{"compound": "F-43m GaSb containing 5.5×10²⁰ cm⁻³ of C_Sb defects (3.12% of Sb sites)", "system": "periodic array of neutral dopants, at the undoped r2SCAN+rVV10 lattice, no spin-orbit coupling", "method": "r2SCAN meta-GGA", "remark": "not checked against measurements", "dopant scattering potential for holes (rms matrix element times cell volume, between states 0.52 Å⁻¹ apart and 0.30 eV from the band edge) [eV Å³]": 94}
{"compound": "heavily zinc-doped AlP (F-43m, 1.5×10²¹ dopant atoms/cm³ on 6.25% of the aluminum sites)", "system": "periodic array of neutral dopants, at the undoped r2SCAN lattice, no spin-orbit coupling", "method": "TASK on r²SCAN geometries", "remark": "not checked against measurements", "dopant scattering potential for holes (rms matrix element times cell volume, between states 0.81 Å⁻¹ apart and 0.16 eV from the band edge) [eV Å³]": 87}
{"compound": "ZnTe (F-43m) with P on 6.25% of the Te sites (1.1×10²¹ cm⁻³)", "system": "periodic array of neutral dopants, at the undoped r2SCAN+rVV10 lattice, no spin-orbit coupling", "method": "r2SCAN meta-GGA", "remark": "not checked against measurements", "dopant scattering potential for holes (rms matrix element times cell volume, between states 0.73 Å⁻¹ apart and 0.23 eV from the band edge) [eV Å³]": 32}
{"compound": "P63mc 4H-SiC with 2.78% Cd occupancy of the C sublattice (1.3×10²¹ cm⁻³)", "system": "periodic array of neutral dopants, site beside 4 Si (hexagonal), at the undoped r2SCAN lattice, site symmetry 3m, no spin-orbit coupling", "method": "LAK on r²SCAN geometries", "remark": "not checked against measurements; another form is close in energy, and other methods may prefer it", "dopant scattering potential for holes (rms matrix element times cell volume, between states 0.79 Å⁻¹ apart and 0.27 eV from the band edge) [eV Å³]": 67}